Simulation summary

Q: What does transition-state theory on r2SCAN+rVV10 give for the reaction [C6H5N]H* + CoCp(CO)2 → [C6H5N]Co(CO)2* + CpH (CoCp(CO)2 = dicarbonyl(cyclopentadienyl)cobalt) at a full inhibitor layer of aniline (bound by aniline → C6H6N* + ½ H2; 2.0 per nm²), less one molecule per cell, on bare Co(0001) (1.47 nm² cell, gas at 10 Pa) (remark: not checked against measurements; a structure isn't fully relaxed; other bonds change too; the product can fall back, so it assumes a further step that takes 1 s; with estimated vibrations)?
A: The log10 of the net turnover frequency in s⁻¹ at 150 °C, neglecting competing reactions is -7.3, the log10 of the net turnover frequency in s⁻¹ at 250 °C, neglecting competing reactions is -3.4 and the log10 of the net turnover frequency in s⁻¹ at 350 °C, neglecting competing reactions is -0.4.

Task: estimate the transition-state theory on r2SCAN+rVV10 result for the reaction [C3H3N2]* + Ru(tmm)(CO)3 → [C3H3N2]Ru(tmm)(CO)2* + CO (Ru(tmm)(CO)3 = tricarbonyl(trimethylenemethane)ruthenium) at a full inhibitor layer of imidazole (bound by imidazole → C3H3N2* + ½ H2; 4.4 per nm²), less one molecule per cell, on clean ruthenium (0001) surface (10 Pa gas pressure, 1.57 nm² cell) (remark: not checked against measurements; from a constrained structure, not a true saddle; other bonds change too; the top may be a constrained point on the way into the layer; with estimated vibrations).
Answer: log10 of the net turnover frequency in s⁻¹ at 150 °C, neglecting competing reactions -14.1, log10 of the net turnover frequency in s⁻¹ at 250 °C, neglecting competing reactions -11.6 and log10 of the net turnover frequency in s⁻¹ at 350 °C, neglecting competing reactions -9.9

Q: What does transition-state theory on r2SCAN+rVV10 give for the reaction O-H* + Ru(tmm)(CO)3 → O-Ru(CO)3(tmm·H)* (Ru(tmm)(CO)3 = tricarbonyl(trimethylenemethane)ruthenium) at a full inhibitor layer of phenol (bound by phenol + OH* → C6H5O* + H2O; 4.1 per nm²), less one molecule per cell, on amorphous SiO2 film surface with an areal OH density of 4.1/nm² (10 Pa gas pressure, 1.45 nm² cell) (remark: not checked against measurements; from a constrained structure, not a true saddle; one patch of a glass that a learned potential made; the product can fall back, so it assumes a further step that takes 1 s; the slab has a lower form; with estimated vibrations)?
A: The log10 of the net turnover frequency in s⁻¹ at 150 °C, neglecting competing reactions is -29.2, the log10 of the net turnover frequency in s⁻¹ at 250 °C, neglecting competing reactions is -26.3 and the log10 of the net turnover frequency in s⁻¹ at 350 °C, neglecting competing reactions is -24.4.

Task: estimate the transition-state theory on optB88-vdW//r2SCAN+rVV10 result for the reaction C10H23Si* + H2 → C10H24Si + H* at a full inhibitor layer of (dimethylamino)dimethyl(octyl)silane (bound by SiMe2(nOct)(NMe2) + H* → SiC10H23* + C2H7N; 2.7 per nm²) on amorphous Al2O3 with 7.2 OH per nm² (1.11 nm² cell, gas at 10 Pa) (remark: r2SCAN+rVV10 missed its lab check on layers' densities and losses; a lower path may exist; crowded by its periodic images; includes a surface proton's move; one patch of a glass that a learned potential made; other bonds change too; the loss may only thin the layer; the slab has a lower form; with estimated vibrations).
Answer: log10 of the net turnover frequency in s⁻¹ at 150 °C, neglecting competing reactions -25.4, log10 of the net turnover frequency in s⁻¹ at 250 °C, neglecting competing reactions -20.1, log10 of the net turnover frequency in s⁻¹ at 350 °C, neglecting competing reactions -16.5 and log10 of the net turnover frequency in s⁻¹ at 450 °C, neglecting competing reactions -13.9

Task: estimate the transition-state theory on HSE06-D3(BJ)//r2SCAN+rVV10 result for the reaction RuCpEt(CO)2 → Ru(C5H5)(CO)2* + Et* (RuCpEt(CO)2 = dicarbonyl(cyclopentadienyl)(ethyl)ruthenium) on wurtzite CoO(0001) with 5.7 bridging OH per nm² (a model of native cobalt oxide) (10 Pa gas pressure, 1.40 nm² cell) (remark: r2SCAN+rVV10 missed its lab check on sticking probabilities; a lower path may exist; the product can fall back, so it assumes a further step that takes 1 s; the saddle may be that of another motion; with estimated vibrations).
Answer: log10 of the net turnover frequency in s⁻¹ at 150 °C, neglecting competing reactions -34.3, log10 of the net turnover frequency in s⁻¹ at 250 °C, neglecting competing reactions -30.6, log10 of the net turnover frequency in s⁻¹ at 350 °C, neglecting competing reactions -28.1 and log10 of the net turnover frequency in s⁻¹ at 450 °C, neglecting competing reactions -26.3

Q: What does transition-state theory on rev-vdW-DF2//r2SCAN+rVV10 give for the reaction C6H5S* + H2 → PhSH + H* at a full inhibitor layer of benzenethiol (bound by PhSH → C6H5S* + ½ H2; 2.0 per nm²) on clean tungsten (110) surface (10 Pa gas pressure, 1.48 nm² cell) (remark: r2SCAN+rVV10 missed its lab check on layers' densities and losses; a lower path may exist; the loss may only thin the layer; the products lie above the transition state)?
A: The log10 of the net turnover frequency in s⁻¹ at 150 °C, neglecting competing reactions is -36.7, the log10 of the net turnover frequency in s⁻¹ at 250 °C, neglecting competing reactions is -26.3, the log10 of the net turnover frequency in s⁻¹ at 350 °C, neglecting competing reactions is -20.5 and the log10 of the net turnover frequency in s⁻¹ at 450 °C, neglecting competing reactions is -16.4.

Q: What does transition-state theory on rev-vdW-DF2//r2SCAN+rVV10 give for the reaction Rh(acac)3 → C15H20O6Rh* + H* (by C-H scission; Rh(acac)3 = tris(acetylacetonato)rhodium) on bare Cu(111) (1.48 nm² cell, gas at 10 Pa) (remark: this method missed its lab check on sticking probabilities; a lower, reacted state exists; assumes that the H is carried off)?
A: The log10 of the net turnover frequency in s⁻¹ at 150 °C, neglecting competing reactions is -6.1, the log10 of the net turnover frequency in s⁻¹ at 250 °C, neglecting competing reactions is -5.6, the log10 of the net turnover frequency in s⁻¹ at 350 °C, neglecting competing reactions is -5.2 and the log10 of the net turnover frequency in s⁻¹ at 450 °C, neglecting competing reactions is -4.8.

Q: What does transition-state theory on optB88-vdW//r2SCAN+rVV10 give for the reaction HfCp2Cl2 → Hf(C5H5)Cl2* + C5H5* (HfCp2Cl2 = dichlorobis(cyclopentadienyl)hafnium) on bare cubic TaN(100), distorted (1.54 nm² cell, gas at 10 Pa) (remark: r2SCAN+rVV10 missed its lab check on sticking probabilities; a higher saddle may lie on the way; a structure isn't fully relaxed; its electronic state is in doubt; the ideal slab's distortion is peculiar to this cell; the product can fall back, so it assumes a further step that takes 1 s; the saddle covers only part of the step; with estimated vibrations)?
A: The log10 of the net turnover frequency in s⁻¹ at 150 °C, neglecting competing reactions is 3.6, the log10 of the net turnover frequency in s⁻¹ at 250 °C, neglecting competing reactions is 3.1, the log10 of the net turnover frequency in s⁻¹ at 350 °C, neglecting competing reactions is 2.6 and the log10 of the net turnover frequency in s⁻¹ at 450 °C, neglecting competing reactions is 2.2.

Task: estimate the transition-state theory on r2SCAN+rVV10 result for the reaction RuO4 → RuO3* + O* at a full inhibitor layer of methanesulfonic acid (bound by MeSO3H → CH3SO3* + ½ H2; 5.6 per nm²) on clean TiN(100) surface (10 Pa gas pressure, 1.78 nm² cell) (remark: not checked against measurements; from a constrained structure, not a true saddle; its electronic state is in doubt; the adsorbed precursor is ionized, so this holds only at about one per cell; the final products' energy is unknown; with estimated vibrations).
Answer: log10 of the net turnover frequency in s⁻¹ at 150 °C, neglecting competing reactions -40.0, log10 of the net turnover frequency in s⁻¹ at 250 °C, neglecting competing reactions -32.5 and log10 of the net turnover frequency in s⁻¹ at 350 °C, neglecting competing reactions -27.4

Q: What does transition-state theory on optB88-vdW//r2SCAN+rVV10 give for the reaction O-H* + Ru(C6H6)(chd) → O-Ru(C6H6)(chd·H)* (Ru(C6H6)(chd) = (benzene)(1,3-cyclohexadiene)ruthenium) on hydroxylated m-ZrO2(-111) with 4.5 bridging OH/nm² (10 Pa gas pressure, 1.33 nm² cell) (remark: r2SCAN+rVV10 missed its lab check on sticking probabilities; a lower path may exist; the product can fall back, so it assumes a further step that takes 1 s; the saddle may be that of another motion; with estimated vibrations)?
A: The log10 of the net turnover frequency in s⁻¹ at 150 °C, neglecting competing reactions is -13.6, the log10 of the net turnover frequency in s⁻¹ at 250 °C, neglecting competing reactions is -13.9, the log10 of the net turnover frequency in s⁻¹ at 350 °C, neglecting competing reactions is -14.1 and the log10 of the net turnover frequency in s⁻¹ at 450 °C, neglecting competing reactions is -14.2.

Q: What does transition-state theory on r2SCAN+rVV10 give for the reaction Ru(C6H6)(chd·H)* + H2 → Ru(chd·H)(H2)* + C6H6 (with the co-reactant's H-H bond parted) on product state of O-H* + Ru(C6H6)(chd) → O-Ru(C6H6)(chd·H)* on a-HfO2 at 6.7 OH nm⁻² (10 Pa gas pressure, 1.19 nm² cell) (remark: not checked against measurements; a lower path may exist; a structure isn't fully relaxed; one patch of a glass that a learned potential made; the saddle may be that of another motion; with estimated vibrations)?
A: The log10 of the net turnover frequency in s⁻¹ at 150 °C, neglecting competing reactions is -13.0, the log10 of the net turnover frequency in s⁻¹ at 250 °C, neglecting competing reactions is -9.9, the log10 of the net turnover frequency in s⁻¹ at 350 °C, neglecting competing reactions is -7.7 and the log10 of the net turnover frequency in s⁻¹ at 450 °C, neglecting competing reactions is -6.2.

Task: estimate the transition-state theory on optB88-vdW//r2SCAN+rVV10 result for the reaction [C4H7O]* + MoF6 → F* + [C4H7O]MoF5* at a full inhibitor layer of butanal (bound by butanal → C4H7O* + ½ H2; 5.9 per nm²), less one molecule per cell, on clean molybdenum (110) surface (10 Pa gas pressure, 1.54 nm² cell) (remark: not checked against measurements; from a constrained structure, not a true saddle; the adsorbed precursor is ionized, so this holds only at about one per cell; the product can fall back, so it assumes a further step that takes 1 s; with estimated vibrations).
Answer: log10 of the net turnover frequency in s⁻¹ at 250 °C, neglecting competing reactions -3.1, log10 of the net turnover frequency in s⁻¹ at 400 °C, neglecting competing reactions -3.0 and log10 of the net turnover frequency in s⁻¹ at 550 °C, neglecting competing reactions -4.5

Q: What does transition-state theory on HSE06-D3(BJ)//r2SCAN+rVV10 give for the reaction Mo(C6H6)* + H2 → MoH(C6H6)* + H* (with that H on an atom that held the fragment) on amorphous WO3 with 4.1 OH per nm² (a model of tungsten's native oxide), carrying the product of Mo(C6H6)2 → Mo(C6H6)* + C6H6 (10 Pa gas pressure, 1.46 nm² cell) (remark: not checked against measurements; a higher saddle may lie on the way; a lower path may exist; a spin crossing wasn't calculated; its electronic state is in doubt; one patch of a glass that a learned potential made; the precursor's own reaction is doubtful; the product can fall back, so it assumes a further step that takes 1 s; with estimated vibrations)?
A: The log10 of the net turnover frequency in s⁻¹ at 150 °C, neglecting competing reactions is -16.3, the log10 of the net turnover frequency in s⁻¹ at 250 °C, neglecting competing reactions is -15.0, the log10 of the net turnover frequency in s⁻¹ at 350 °C, neglecting competing reactions is -14.0 and the log10 of the net turnover frequency in s⁻¹ at 450 °C, neglecting competing reactions is -13.4.

Q: What does transition-state theory on optB88-vdW//r2SCAN+rVV10 give for the reaction Hf(MeCp)2Me(OMe) → Hf(MeCp)2Me* + OMe* (Hf(MeCp)2Me(OMe) = methoxo(methyl)bis(methylcyclopentadienyl)hafnium) on clean NiAl(110) surface (10 Pa gas pressure, 0.92 nm² cell) (remark: r2SCAN+rVV10 missed its lab check on sticking probabilities; a lower path may exist; crowded by its periodic images; the product can fall back, so it assumes a further step that takes 1 s; with estimated vibrations)?
A: The log10 of the net turnover frequency in s⁻¹ at 150 °C, neglecting competing reactions is -10.6, the log10 of the net turnover frequency in s⁻¹ at 250 °C, neglecting competing reactions is -11.8, the log10 of the net turnover frequency in s⁻¹ at 350 °C, neglecting competing reactions is -12.7 and the log10 of the net turnover frequency in s⁻¹ at 450 °C, neglecting competing reactions is -13.2.

Task: estimate the transition-state theory on optB88-vdW//r2SCAN+rVV10 result for the reaction [C4H9S]* + Ru(tmm)(CO)3 → [C4H9S]Ru(tmm)(CO)2* + CO (Ru(tmm)(CO)3 = tricarbonyl(trimethylenemethane)ruthenium) at a full inhibitor layer of butanethiol (bound by BuSH → C4H9S* + H*; 2.5 per nm²), less one molecule per cell, on clean TiC(100) surface (10 Pa gas pressure, 1.21 nm² cell) (remark: not checked against measurements; with estimated vibrations).
Answer: log10 of the net turnover frequency in s⁻¹ at 150 °C, neglecting competing reactions -7.4, log10 of the net turnover frequency in s⁻¹ at 250 °C, neglecting competing reactions -5.0 and log10 of the net turnover frequency in s⁻¹ at 350 °C, neglecting competing reactions -4.6

Q: What does transition-state theory on HSE06-D3(BJ)//r2SCAN+rVV10 give for the reaction O-H* + Ru(EtCp)(dmpd) → O-Ru(dmpd)* + EtCpH (Ru(EtCp)(dmpd) = (2,4-dimethylpentadienyl)(ethylcyclopentadienyl)ruthenium) on β-Si3N4(0001) with 6.0 OH and 6.0 NH per nm² (1.50 nm² cell, gas at 10 Pa) (remark: r2SCAN+rVV10 missed its lab check on sticking probabilities; the slab has a lower form)?
A: The log10 of the net turnover frequency in s⁻¹ at 150 °C, neglecting competing reactions is -13.0, the log10 of the net turnover frequency in s⁻¹ at 250 °C, neglecting competing reactions is -10.2, the log10 of the net turnover frequency in s⁻¹ at 350 °C, neglecting competing reactions is -8.7 and the log10 of the net turnover frequency in s⁻¹ at 450 °C, neglecting competing reactions is -7.6.

Task: estimate the transition-state theory on optB88-vdW//r2SCAN+rVV10 result for the reaction C6H11* + H2O → C6H12O + H* at a full inhibitor layer of 3-hexyne (bound by hexyne + H* → C6H11*; 2.7 per nm²) on amorphous MoO3 slab with a surface OH density of 4.1 per nm², modeling the native oxide on molybdenum (10 Pa gas pressure, 1.46 nm² cell) (remark: r2SCAN+rVV10 missed its lab check on layers' densities and losses; a higher saddle may lie on the way; an unconfirmed saddle; one patch of a glass that a learned potential made; the loss may only thin the layer; with estimated vibrations).
Answer: log10 of the net turnover frequency in s⁻¹ at 150 °C, neglecting competing reactions -9.7, log10 of the net turnover frequency in s⁻¹ at 250 °C, neglecting competing reactions -7.7, log10 of the net turnover frequency in s⁻¹ at 350 °C, neglecting competing reactions -6.2 and log10 of the net turnover frequency in s⁻¹ at 450 °C, neglecting competing reactions -5.2

Task: estimate the transition-state theory on rev-vdW-DF2//r2SCAN+rVV10 result for the reaction RuCp2 → Ru(C5H5)* + C5H5* (RuCp2 = bis(cyclopentadienyl)ruthenium) on clean iridium (111) surface (10 Pa gas pressure, 1.02 nm² cell) (remark: this method missed its lab check on sticking probabilities; crowded by its periodic images; from a constrained structure, not a true saddle; the adsorbed molecule has a nearly broken bond; with estimated vibrations).
Answer: log10 of the net turnover frequency in s⁻¹ at 150 °C, neglecting competing reactions -4.9, log10 of the net turnover frequency in s⁻¹ at 250 °C, neglecting competing reactions -1.4, log10 of the net turnover frequency in s⁻¹ at 350 °C, neglecting competing reactions 0.9 and log10 of the net turnover frequency in s⁻¹ at 450 °C, neglecting competing reactions 2.3